crystal & space group & method & result & measured \\
\hline
AgS₂Tl & Pmc2₁, orthorhombic & DFT-HSE06 & calculated least direct gap 0.43 eV; density 6.06 g/cm³; energy above competing phases 6 meV/atom & - \\
cadmium germanium phosphide & Pna2₁, orthorhombic & DFT-HSE06 & calculated least direct gap 1.89 eV & CdGeP2 (chalcopyrite, I-42d): band gap 1.72 eV (298 K, direct) \\
K2NaSb & F-43m & HSEsol & calculated least direct gap 1.40 eV; density 2.87 g/cm³; energy above competing phases 36 meV/atom & - \\
CsCoCl3 & Pm-3m & r2SCAN+U+rVV10 & calculated least direct gap 3.16 eV & - \\